Calculated properties

At the rev-vdW-DF2 level, COS (R3m) (+2% biaxial strain in the (10-10) plane) (remark: doubtful) shows a reciprocal of the direction-averaged inverse hole effective mass of 3.682 m_e.
At the WC level, Ta5Nb3 (P4/mmm) (+0.75% biaxial strain in the (001) plane) shows a mean density of states in a window of roughly ±0.2 eV centred on E_F of 1.494 states/eV per atom.
According to hybrid DFT (HSE06), ordered Mg0.5Cd0.5TlF3 (P4/mmm, #123) (under an applied pressure of 6 GPa) has a relative change in volume ΔV/V_0 of -7.016 %.
At the DFT (PBEsol) level, Ti3HfCN3 (P4/mmm, #123) shows a mean density of states in a window of roughly ±0.2 eV centred on E_F of 0.372 states/eV per atom, an isotropic shear modulus μ (Hill approximation) of 195.8 GPa, a modulus of elasticity (Hill average) of 476.9 GPa, a C11 of 617.5 GPa, a C12 of 123.1 GPa and a C13 of 127.0 GPa.
At the r²SCAN+D4 level, C3H3ClN2O3 (P21/m) shows an electron band mass of 4.16 m_e.
According to rev-vdW-DF2, SnZrSe2Te2 (Cm) (-2.4% biaxial strain in the (100) plane) has a volume per atom of 29 Å^3/atom.
At the DFT (PBEsol) level, ordered CsCuCdSe1.5S0.5 (Cm, #8) (under uniaxial strain of +0.75% in the [100] direction) shows a calculated minimum vertical band gap of 1.982 eV.
At the SevenNet-l3i5 (machine-learned potential) level, Rh3Ni2 (R-3m, #166) shows an isotropic shear modulus μ (Hill approximation) of 85.87 GPa, a modulus of elasticity (Hill average) of 232.1 GPa, a C11 of 417.8 GPa, a C12 of 212.6 GPa, a C13 of 169.1 GPa and a C33 of 405.0 GPa.